a-SiO2 with a surface OH coverage of 4.1 per nm², reaction O-H* + HfCp(OMe)3 → O-Hf(OMe)3* + CpH (HfCp(OMe)3 = (cyclopentadienyl)trimethoxohafnium), surface cell area 1.45 nm² by ωB97M-V//r²SCAN+rVV10 (remark: r2SCAN+rVV10 missed its lab check on barriers; one patch of a glass that a learned potential made; the reference surface relaxed to a lower form; the slab has a lower form) → apparent activation energy relative to the separated reactants -0.29 eV
β-Si3N4(0001) with a mixed termination of 6.0 NH2 nm⁻² and 6.0 NH nm⁻², etch step (*N)2SiF2 + HF(g) + iPrOH(g) → (*N)SiF3 + *NH + CH3(CH(CH3)(OH))(g) (HF breaking the Si-N back bond, with iPrOH as the proton's relay; once the site has reacted with 1 HF; the site also has a dative bond to *NH2), cell area 1.50 nm² by RPBE//r²SCAN+rVV10 (remark: r2SCAN+rVV10 missed its lab check on barriers; a lower path may exist) → E_TS (relative to separated reactants) 1.12 eV, reverse activation energy relative to the adsorbed products 0.80 eV
a-Al2O3 with a surface OH coverage of 7.2 per nm², reaction Ru(tmm)(CO)3 → Ru(tmm)(CO)2* + CO (Ru(tmm)(CO)3 = tricarbonyl(trimethylenemethane)ruthenium) at a full inhibitor layer of aniline (bound by aniline + OH* → C6H6N* + H2O; 4.5 per nm²), less one molecule per cell,, surface cell area 1.11 nm² by optB88-vdW//r²SCAN+rVV10 (remark: not checked against measurements; from a constrained structure, not a true saddle; one patch of a glass that a learned potential made; the slab has a lower form) → apparent activation energy relative to the separated reactants 2.76 eV, activation energy from the adsorbed state 3.44 eV, inhibitor-induced shift in transition-state energy (inhibited minus uninhibited surface, each at its best site) 2.20 eV
a-HfO2 with a surface OH coverage of 6.7 per nm², reaction [C6H6N]* + Hf(MeCp)2Me2 → Me* + [C6H6N]Hf(MeCp)2Me (Hf(MeCp)2Me2 = dimethylbis(methylcyclopentadienyl)hafnium) at a full inhibitor layer of aniline (bound by aniline + OH* → C6H6N* + H2O; 4.2 per nm²), less one molecule per cell,, surface cell area 1.19 nm² by HSE06-D3(BJ)//r²SCAN+rVV10 (remark: not checked against measurements; from a constrained structure, not a true saddle; one patch of a glass that a learned potential made) → apparent activation energy relative to the separated reactants 0.95 eV, activation energy from the adsorbed state 1.86 eV
bare Ru(0001), reaction Ru(EtCp)(NC4H4) → C11H12NRu* + H* (by C-H scission; Ru(EtCp)(NC4H4) = (ethylcyclopentadienyl)(pyrrolyl)ruthenium) at a full inhibitor layer of bis(dimethylamino)dimethylsilane (bound by SiMe2(NMe2)2 → SiC6H17N2* + ½ H2; 1.9 per nm²), 1.57 nm² cell by optB88-vdW//r²SCAN+rVV10 (remark: not checked against measurements; an unconfirmed saddle) → apparent activation energy relative to the separated reactants 0.80 eV, activation energy from the adsorbed state 1.69 eV, inhibitor-induced shift in transition-state energy (inhibited minus uninhibited surface, each at its best site) 3.73 eV
clean W(110) surface, reaction MoO2(acac)2 → MoO2(acac)* + acac* (MoO2(acac)2 = bis(acetylacetonato)dioxomolybdenum), surface cell area 1.48 nm² by rev-vdW-DF2//r²SCAN+rVV10 (remark: r2SCAN+rVV10 missed its lab check on barriers; a higher saddle may lie on the way; other bonds change too) → apparent activation energy relative to the separated reactants -4.77 eV